Computed values

La$_2$PtCu$_3$Ge$_4$ (#115) by r2SCAN → mean Bader charge (La) 1.57 e, mean Bader charge (Pt) -1.10 e, mean Bader charge (Cu) -0.24 e, mean Bader charge (Ge) -0.33 e
FrGdO2 (P63/mmc) by r2SCAN → mean Bader charge (Fr) 0.79 e, mean Bader charge (Gd) 2.10 e, mean Bader charge (O) -1.44 e
Co$_2$Zn (#139) by r2SCAN → mean Bader charge (Co) -0.04 e, mean Bader charge (Zn) 0.07 e
Sc$_2$Fe$_2$Ga (#71) by r2SCAN → mean Bader charge (Sc) 1.44 e, mean Bader charge (Fe) -1.05 e, mean Bader charge (Ga) -0.79 e
Mg$_2$TiRh$_4$Ga (#123) by r2SCAN → mean Bader charge (Mg) 1.60 e, mean Bader charge (Ti) 1.52 e, mean Bader charge (Rh) -1.28 e, mean Bader charge (Ga) 0.41 e
RbMgBO$_3$ (#198) by r2SCAN → mean Bader charge (Rb) 0.87 e, mean Bader charge (Mg) 1.76 e, mean Bader charge (B) 2.38 e, mean Bader charge (O) -1.67 e
NaCr2Cl6 (C2/m) by r²SCAN+U → mean Bader charge (Na) 0.90 e, mean Bader charge (Cr) 1.56 e, mean Bader charge (Cl) -0.67 e
Pd$_7$SnSe$_2$ (#139) by r2SCAN → mean Bader charge (Pd) -0.07 e, mean Bader charge (Sn) 0.87 e, mean Bader charge (Se) -0.20 e
Ta5GaSi2 (I4/mcm) by r2SCAN → mean Bader charge (Ta) 0.72 e, mean Bader charge (Ga) -1.04 e, mean Bader charge (Si) -1.28 e
KGaPaBr$_6$ (#163) by r²SCAN+rVV10 → mean Bader charge (K) 0.86 e, mean Bader charge (Ga) 0.70 e, mean Bader charge (Pa) 2.32 e, mean Bader charge (Br) -0.65 e
Cs$_2$Pd(SO$_4$)$_2$ (#2) by r2SCAN → mean Bader charge (Cs) 0.92 e, mean Bader charge (Pd) 0.99 e, mean Bader charge (S) 4.03 e, mean Bader charge (O) -1.36 e
Mg$_6$RhSn$_2$ (#189) by r2SCAN → mean Bader charge (Mg) 1.47 e, mean Bader charge (Rh) -4.16 e, mean Bader charge (Sn) -2.34 e
CsSrPS$_4$ (#11) by r²SCAN+rVV10 → mean Bader charge (Cs) 0.84 e, mean Bader charge (Sr) 1.56 e, mean Bader charge (P) 1.62 e, mean Bader charge (S) -1.00 e
Sc3PdPtIn3 (P-6) by r2SCAN → mean Bader charge (Sc) 1.57 e, mean Bader charge (Pd) -1.45 e, mean Bader charge (Pt) -1.89 e, mean Bader charge (In) -0.46 e
Ca$_3$Au$_4$Zn$_4$ (#71) by r2SCAN → mean Bader charge (Ca) 1.43 e, mean Bader charge (Au) -1.24 e, mean Bader charge (Zn) 0.17 e
FeNb$_4$C$_2$S$_4$ (#10) by r2SCAN → mean Bader charge (Fe) 1.08 e, mean Bader charge (Nb) 1.72 e, mean Bader charge (C) -1.90 e, mean Bader charge (S) -1.03 e
Y$_2$HgI$_6$ (#162) by r²SCAN+rVV10 → mean Bader charge (Y) 1.97 e, mean Bader charge (Hg) -0.01 e, mean Bader charge (I) -0.65 e
SrZrN$_2$ (#122) by r2SCAN → mean Bader charge (Sr) 1.48 e, mean Bader charge (Zr) 2.22 e, mean Bader charge (N) -1.85 e
TaRh9Sn2 (P4/mmm) by r2SCAN → mean Bader charge (Ta) 1.63 e, mean Bader charge (Rh) -0.38 e, mean Bader charge (Sn) 0.89 e
MgTiPdPt (#216) by r2SCAN → mean Bader charge (Mg) 1.60 e, mean Bader charge (Ti) 1.57 e, mean Bader charge (Pd) -1.19 e, mean Bader charge (Pt) -1.98 e
Rb$_5$Ti$_2$F$_{12}$ (#1) by r²SCAN+U → mean Bader charge (Rb) 0.92 e, mean Bader charge (Ti) 2.38 e, mean Bader charge (F) -0.78 e
Ba6Au5Sb (Immm) by r2SCAN → mean Bader charge (Ba) 1.25 e, mean Bader charge (Au) -1.19 e, mean Bader charge (Sb) -1.56 e
Sr$_6$ScGa(BO$_3$)$_6$ (#148) by r2SCAN → mean Bader charge (Sr) 1.65 e, mean Bader charge (Sc) 2.16 e, mean Bader charge (Ga) 2.05 e, mean Bader charge (B) 2.40 e, mean Bader charge (O) -1.58 e
Mg$_2$WO$_5$ (#63) by r2SCAN → mean Bader charge (Mg) 1.77 e, mean Bader charge (W) 3.18 e, mean Bader charge (O) -1.34 e
Ba$_3$Sc$_2$Cr$_2$As$_2$O$_5$ (#139) by r2SCAN → mean Bader charge (Ba) 1.47 e, mean Bader charge (Sc) 2.02 e, mean Bader charge (Cr) 0.77 e, mean Bader charge (As) -1.45 e, mean Bader charge (O) -1.42 e
Ba$_2$Zn$_2$(PO$_4$)$_2$(TeO$_3$) (#14) by r2SCAN → mean Bader charge (Ba) 1.69 e, mean Bader charge (Zn) 1.38 e, mean Bader charge (P) 3.86 e, mean Bader charge (Te) 2.33 e, mean Bader charge (O) -1.47 e
NiRu$_3$As$_6$P$_2$ (#10) by r2SCAN → mean Bader charge (Ni) 0.14 e, mean Bader charge (Ru) 0.09 e, mean Bader charge (As) -0.02 e, mean Bader charge (P) -0.14 e
TaGe (#71) by r2SCAN → mean Bader charge (Ta) 0.92 e, mean Bader charge (Ge) -0.92 e
Ag6ReF12 (R-3) by r2SCAN → mean Bader charge (Ag) 0.92 e, mean Bader charge (Re) 2.76 e, mean Bader charge (F) -0.69 e
Ti$_6$CrFe$_5$ (#71) by r2SCAN → mean Bader charge (Ti) 1.18 e, mean Bader charge (Cr) -0.55 e, mean Bader charge (Fe) -1.31 e
V2Ni (P42/mnm) by r2SCAN → mean Bader charge (V) 0.57 e, mean Bader charge (Ni) -1.14 e
Y$_2$Zn$_3$ (#43) by r2SCAN → mean Bader charge (Y) 1.52 e, mean Bader charge (Zn) -1.01 e